Formula  Method  Remark  Optical dielectric constant of the film along the surface normal
P21/c ZrO2(110) on Fm-3m TiN(100)  r²SCAN+rVV10  this method missed its lab check  5.00
film of Cm ScAl3N4(010) on Fm-3m Pt(111)  r²SCAN+rVV10  this method missed its lab check  4.81
Pm-3m BaZrO3(100) on P42/mnm RuO2(100)  r²SCAN+rVV10  this method missed its lab check  4.51
film of P4/nmm LaOF(001) on Fm-3m Pd(100)  r²SCAN+rVV10  this method missed its lab check  3.15